Crystal, Space group, Theory, Remark, Result
BaPbAs2O8, P321, r2SCAN meta-GGA, -, volume 15.4 Å³ per atom
PrNi3Ge2, P6/mmm, DFT (PBE), 4f levels left out, theoretical band gap 0.00 eV
PdCoCl6, R-3, r2SCAN+U, -, density 3.72 g/cm³; energy above competing phases 58 meV/atom
CoTaTi, Fddd, DFT (PBE), -, volume 15.2 Å³ per atom